First-principles data

DD-PBE0 on HSE06 geometries run on 4H-SiC in P63mc, interstitial C next to interstitial O, 4H polytype, charge +1, spin 1/2, about Cs symmetry, nucleus: C with 4 Si at 1.79 to 1.91 Å, 2.85 Å from the atom with the most spin, mean of 2 alike finished: ¹³C isotropic hyperfine parameter a_iso = 24.2 MHz, ¹³C anisotropic hyperfine parameter b (A∥ = a + 2b) = 3.15 MHz, site spin magnetisation (Voronoi-cell integration) = 0.030 electrons
r²SCAN on HSE06 geometries run on β-trisilicon tetranitride in P63/m, complex formed by a C-on-Si substitution and a C-on-Si substitution, charge -1, spin 1/2, about C1 symmetry, nucleus: C with 3 N at 1.45 to 1.47 Å, part of the defect and with the most spin (remark: this charge is never the stable one; in a test radical the isotropic part was over 25% off the all-electron value) finished: ¹³C isotropic hyperfine parameter a_iso = 309 MHz, ¹³C anisotropic hyperfine parameter b (A∥ = a + 2b) = 77.1 MHz
PBEsol on HSE06 geometries run on C in Fd-3m, N on C's site next to a vacancy of C, charge -1, spin 1, about C3v symmetry, nucleus: C with 3 C at 1.49 to 1.50 Å, with the most spin, mean of 3 alike finished: ¹³C isotropic hyperfine parameter a_iso = 115 MHz, ¹³C anisotropic hyperfine parameter b (A∥ = a + 2b) = 25.4 MHz, site spin magnetisation (Voronoi-cell integration) = 0.485 electrons
r²SCAN on HSE06 geometries run on monoclinic ZrO2 in P21/c, C on O's site next to a vacancy of O, charge +1, spin 1/2, on the O site with 4 Zr at a mean 2.21 Å and the O site with 3 Zr at a mean 2.09 Å, about C1 symmetry, nucleus: C with 4 Zr at 2.14 to 2.39 Å, part of the defect and with the most spin (remark: this charge is never the stable one; in a test radical the isotropic part was over 25% off the all-electron value) finished: ¹³C isotropic hyperfine parameter a_iso = 79.0 MHz, ¹³C anisotropic hyperfine parameter b (A∥ = a + 2b) = 58.8 MHz
hybrid DFT (HSE06) run on alpha-quartz silicon(IV) oxide, complex formed by a Mg-on-Si substitution and a C-on-O substitution, charge 0, spin 1, about C1 symmetry, nucleus: C with 1 O at 1.35 Å and 1 Si at 1.84 Å, part of the defect and with the most spin (remark: the ground state is unsure) finished: ¹³C isotropic hyperfine parameter a_iso = 191 MHz, ¹³C anisotropic hyperfine parameter b (A∥ = a + 2b) = -39.1 MHz, site spin magnetisation (Voronoi-cell integration) = 1.566 electrons, atomic s spin population ρs (PAW sphere) = 0.080 electrons, p-projected spin magnetization within the atom's PAW sphere = 0.785 electrons
PBEsol on HSE06 geometries run on diamond cubic Si in Fd-3m, Ge on Si's site next to interstitial C, charge +1, spin 1/2, about Cs symmetry, nucleus: C with 3 Si at 1.77 to 1.85 Å, part of the defect and with the most spin (remark: sensitive to the k-mesh; rough, as it's sensitive to the k-mesh) finished: ¹³C isotropic hyperfine parameter a_iso = 15.2 MHz, ¹³C anisotropic hyperfine parameter b (A∥ = a + 2b) = 16.6 MHz
PBEsol on HSE06 geometries run on sapphire (aluminum(III) oxide), complex formed by an O vacancy and a C-on-Al substitution, charge 0, spin 1/2, about C1 symmetry, nucleus: C with 2 O at 1.47 Å and 1 Al at 2.23 Å, part of the defect and with the most spin (remark: this charge is never the stable one) finished: ¹³C isotropic hyperfine parameter a_iso = 193 MHz, ¹³C anisotropic hyperfine parameter b (A∥ = a + 2b) = 77.5 MHz, site spin magnetisation (Voronoi-cell integration) = 0.711 electrons
hybrid DFT (HSE06) run on beta-Ga2O3 in C2/m, C on O's site next to interstitial H, charge 0, spin 1/2, on the O site with 3 Ga at a mean 1.91 Å, about Cs symmetry, nucleus: C with 1 H at 1.08 Å and 3 Ga at 1.91 to 2.09 Å, part of the defect and with the most spin (remark: this charge is never the stable one) finished: ¹³C isotropic hyperfine parameter a_iso = 39.6 MHz, ¹³C anisotropic hyperfine parameter b (A∥ = a + 2b) = 60.8 MHz, site spin magnetisation (Voronoi-cell integration) = 0.618 electrons, atomic s spin population ρs (PAW sphere) = 0.017 electrons, p-projected spin magnetization within the atom's PAW sphere = 0.339 electrons
r²SCAN on HSE06 geometries run on wurtzite aluminium nitride, complex formed by an Al vacancy and a C-on-N substitution, charge -1, spin 1/2, about Cs symmetry, nucleus: C with 3 Al at 1.93 to 1.94 Å, part of the defect, 3.4 Å from the atom with the most spin (remark: this charge is never the stable one; in a test radical the isotropic part was over 25% off the all-electron value) finished: ¹³C isotropic hyperfine parameter a_iso = -0.26 MHz, ¹³C anisotropic hyperfine parameter b (A∥ = a + 2b) = -2.75 MHz